Simulation summary

With B3LYP-D4/C-PCM, we obtain for H3O⁺-assisted hydrolysis of GaF2(H2O)–OGa(OH)2(H2O) (a cluster mimicking Ga2O3) at the Ga–O bond in water (3 more waters included explicitly, 1 mol dm⁻³ etchant, proceeds by hydrolysis) (remark: this method missed its lab check; the metal has fewer neighbors than in many solids, so may react far more easily than its film; the metal may hold too few waters; ωB97M-V's barriers on metals are below measured ones; forms with a further bridge, which can be much lower, were left out) a Gibbs energy rise at 25 °C (between the two points that set ωB97M-V's barrier) of 41.9 kJ/mol.
With B3LYP-D4/C-PCM, we obtain for the wet-etch step in which the Ge-O bond of the SiGe oxide model Ge(OH)F2-OSiH3 is acid-hydrolyzed with aqueous H3O⁺ (3 added explicit waters, c(etchant) = 1 mol/L, along the associative path) (remark: this method missed its lab check; probably too high, as the hydronium must stay beside the bond) a Gibbs energy rise at 25 °C (between the two points that set ωB97M-V's barrier) of 47.0 kJ/mol.
Calculations on the aqueous cleavage of the Si-Ge bond of SiH2(GeH3)-GeH3 (a cluster model of SiGe) by F⁻ (no further explicit waters, etchant at 1 mol/L, associative path) with B3LYP-D4/C-PCM (remark: this method missed its lab check; rough, as its top isn't a saddle; with so few waters the barrier may be far off; ωB97M-V's barriers for Ge and SiGe are far above those from measured etch rates) yield a Gibbs energy rise at 25 °C (between the two points that set ωB97M-V's barrier) of 26.6 kJ/mol.
Calculations on the aqueous cleavage of the Si-O bond of Si(OSiH3)2(OCH3)-OSiH3 (a cluster model of SiO2) by H3PO4 (3 further explicit waters, etchant at 1 mol/L, associative path) with B3LYP-D4/C-PCM (remark: this method missed its lab check; a lower path may exist) yield a Gibbs energy rise at 25 °C (between the two points that set ωB97M-V's barrier) of 76.2 kJ/mol.
With B3LYP-D4/C-PCM, we obtain for Si–Ge bond scission in aqueous Si(GeH3)2(OH)-GeH3, a molecular model of SiGe, by H2O with the aid of H3PO4 (extra explicit H2O: 3, etchant: 1 mol/L, pathway: direct, no adduct) (remark: this method missed its lab check; ωB97M-V's barriers for Ge and SiGe are far above those from measured etch rates) a Gibbs energy rise at 25 °C (between the two points that set ωB97M-V's barrier) of 103.7 kJ/mol.
With B3LYP-D4/C-PCM, we obtain for the aqueous cleavage of the Si-Sb bond of SiF3-SbH2 (a cluster model of antimony-doped silicon) by HF (3 added explicit waters, c(etchant) = 1 mol/L, along the associative path) (remark: this method missed its lab check) a Gibbs energy rise at 25 °C (between the two points that set ωB97M-V's barrier) of 80.7 kJ/mol.
With B3LYP-D4/C-PCM, we obtain for the aqueous cleavage of the Al-N bond of AlCl2(H2O)-NHAl(OH)2(H2O) (a cluster model of AlN) by H3PO4 (3 further explicit waters, etchant at 1 mol/L, a path on which the metal first binds the new group) (remark: this method missed its lab check; the metal has fewer neighbors than in many solids, so may react far more easily than its film; the metal may hold too few waters; ωB97M-V's barriers on metals are below measured ones; forms with a further bridge, which can be much lower, were left out) a Gibbs energy rise at 25 °C (between the two points that set ωB97M-V's barrier) of 52.8 kJ/mol.
With B3LYP-D4/C-PCM, we obtain for the oxidative attack of aqueous H2O2 on the Si–C bond of the Si(OSiH3)(OH)2-CH3 cluster used to model a low-κ organosilicate (extra explicit H2O: 3, etchant: 1 mol/L, reaction type: multistep oxidation) (remark: this method missed its lab check) a Gibbs energy rise at 25 °C (between the two points that set ωB97M-V's barrier) of 157.7 kJ/mol.
Calculations on the aqueous oxidation of the Si-Ge bond of Si(OH)2-Ge on an edge of a ten-atom cage cut from silicon and capped with H, as on a (100) face, with Si elsewhere (a cluster model of SiGe) by H2O2 (extra explicit H2O: 3, etchant: 1 mol/L, reaction type: multistep oxidation) with B3LYP-D4/C-PCM (remark: this method missed its lab check; ωB97M-V's barriers for Ge and SiGe are far above those from measured etch rates) yield a Gibbs energy rise at 25 °C (between the two points that set ωB97M-V's barrier) of 73.3 kJ/mol.
With B3LYP-D4/C-PCM, we obtain for the Si(GeH3)(OH)F-GeH3 + H2O2 reaction in water (Si–Ge bond oxidation, cluster model of SiGe) (extra explicit H2O: 3, etchant: 1 mol/L, reaction type: multistep oxidation) (remark: this method missed its lab check; ωB97M-V's barriers for Ge and SiGe are far above those from measured etch rates) a Gibbs energy rise at 25 °C (between the two points that set ωB97M-V's barrier) of 67.7 kJ/mol.
With B3LYP-D4/C-PCM, we obtain for the aqueous cleavage of the Si-O bond of Si(OH)3-OC(O)CH3 (a cluster model of deposited SiO2) by acid hydrolysis with H3O⁺ (3 added explicit waters, c(etchant) = 1 mol/L, along the associative path) (remark: this method missed its lab check; probably too high, as the hydronium must stay beside the bond) a Gibbs energy rise at 25 °C (between the two points that set ωB97M-V's barrier) of 61.8 kJ/mol.
Calculations on the aqueous cleavage of the Si-N bond of Si(OH)F2-NHSiH3 (a cluster model of silicon nitride) by HF with H3PO4 (3 further explicit waters, etchant at 1 mol/L, its parts already together, associative path) with B3LYP-D4/C-PCM (remark: this method missed its lab check; ωB97M-V's Si-N barriers are far below those from measured etch rates) yield a Gibbs energy rise at 25 °C (between the two points that set ωB97M-V's barrier) of 38.4 kJ/mol.
Calculations on Si–O bond cleavage in SiF3-OSiH3 (a cluster model of SiO2) by OH⁻ in aqueous solution (1 further explicit water, etchant at 1 mol/L, associative path) with B3LYP-D4/C-PCM (remark: this method missed its lab check; with so few waters the barrier may be far off) yield a Gibbs energy rise at 25 °C (between the two points that set ωB97M-V's barrier) of 85.1 kJ/mol.
Calculations on the reaction of H3PO4 with GaCl2(H2O)–OGa(OH)2(H2O) (model compound for Ga2O3) that cleaves the Ga–O linkage in aqueous solution (3 extra explicit H2O, [etchant] = 1 M, incoming ligand coordinates to the metal first) with B3LYP-D4/C-PCM (remark: this method missed its lab check; a structure keeps a stray imaginary mode; the metal has fewer neighbors than in many solids, so may react far more easily than its film; the metal may hold too few waters; ωB97M-V's barriers on metals are below measured ones; forms with a further bridge, which can be much lower, were left out) yield a Gibbs energy rise at 25 °C (between the two points that set ωB97M-V's barrier) of 43.2 kJ/mol.
With B3LYP-D4/C-PCM, we obtain for the aqueous cleavage of the Si-O bond of SiH(GeH3)2-OH (a cluster model of SiGe) by water (3 further explicit waters, in pure water, associative path) (remark: this method missed its lab check) a Gibbs energy rise at 25 °C (between the two points that set ωB97M-V's barrier) of 98.2 kJ/mol.
Calculations on the aqueous cleavage of the Si-N bond of SiH(OH)2-NHSiH3 (a cluster model of silicon nitride) by H2F3⁻ (3 further explicit waters, etchant at 1 mol/L, associative path) with B3LYP-D4/C-PCM (remark: this method missed its lab check; ωB97M-V's Si-N barriers are far below those from measured etch rates) yield a Gibbs energy rise at 25 °C (between the two points that set ωB97M-V's barrier) of 44.5 kJ/mol.
Calculations on the aqueous cleavage of the Si-O bond of SiH(SiH3)2-OH (a cluster model of silicon) by OH⁻ (3 further explicit waters, etchant at 1 mol/L, associative path) with B3LYP-D4/C-PCM (remark: this method missed its lab check) yield a Gibbs energy rise at 25 °C (between the two points that set ωB97M-V's barrier) of 59.7 kJ/mol.
With B3LYP-D4/C-PCM, we obtain for water-induced In–P bond scission in aqueous In(OH)2(H2O)-PH2 (a molecular model of InP) (pure-water hydrolysis, 3 explicit water molecules added) (remark: this method missed its lab check; the metal has fewer neighbors than in many solids, so may react far more easily than its film; the metal may hold too few waters; ωB97M-V's barriers on metals are below measured ones) a Gibbs energy rise at 25 °C (between the two points that set ωB97M-V's barrier) of 80.3 kJ/mol.
Calculations on the reaction of H3PO4 with Al(OH)F(H2O)–OAl(OH)2(H2O) (model compound for Al2O3) that cleaves the Al–O linkage in aqueous solution (3 extra explicit H2O, [etchant] = 1 M, incoming ligand coordinates to the metal first) with B3LYP-D4/C-PCM (remark: this method missed its lab check; the metal has fewer neighbors than in many solids, so may react far more easily than its film; the metal may hold too few waters; ωB97M-V's barriers on metals are below measured ones; forms with a further bridge, which can be much lower, were left out) yield a Gibbs energy rise at 25 °C (between the two points that set ωB97M-V's barrier) of 53.4 kJ/mol.
Calculations on the aqueous cleavage of the Si-O bond of SiF3-OAl(OH)2(H2O) (a cluster model of a silicate of Al) by HF with H3O⁺ (3 further explicit waters, etchant at 1 mol/L, its parts already together, associative path) with B3LYP-D4/C-PCM (remark: this method missed its lab check; the metal has fewer neighbors than in many solids, so may react far more easily than its film; the metal may hold too few waters; forms with a further bridge, which can be much lower, were left out) yield a Gibbs energy rise at 25 °C (between the two points that set ωB97M-V's barrier) of 47.7 kJ/mol.
Calculations on the cleavage by H3PO4 in water of the Si-O bond linking Si(OH)3 and OSi(CH3)3 in a cluster model of a silylated oxide or low-k film (3 added explicit waters, c(etchant) = 1 mol/L, along the associative path) with B3LYP-D4/C-PCM (remark: this method missed its lab check) yield a Gibbs energy rise at 25 °C (between the two points that set ωB97M-V's barrier) of 72.6 kJ/mol.
With B3LYP-D4/C-PCM, we obtain for Si–N bond scission by aqueous HF/H3PO4 in the SiN_x model cluster Si(NHSiH3)(NH2)2-NHSiH3 (1 M pre-complexed etchant, +3 explicit H2O, associative route) (remark: this method missed its lab check; probably overstates the barrier, as another protonated group would leave first; ωB97M-V's Si-N barriers are far below those from measured etch rates) a Gibbs energy rise at 25 °C (between the two points that set ωB97M-V's barrier) of 50.1 kJ/mol.